According to r2SCAN, an O atom (bonded to 2 Ga and 1 Zn; 2.57 Å from the defect) at interstitial H (charge -1; as H on metal; nearest metals Zn at 1.7 Å, Ga at 1.8 Å, Zn at 2.2 Å, Ga at 2.9 Å and Ga at 3.1 Å) in low-density a-InGaZnO$_4$ model with ρ = 5.53 g·cm⁻³ (remark: not checked against measurements; a learned potential made the glass; usually not the lowest form at this charge; without the cell's charged background, about 0.2 eV higher per unit of positive charge; with the core hole its sign may differ) has an initial-state O 1s binding-energy shift (relative to its element's mean in the defect-free film) of -0.05 eV and an initial-state O 1s binding-energy shift (relative to the same atom without the defect) of -0.25 eV.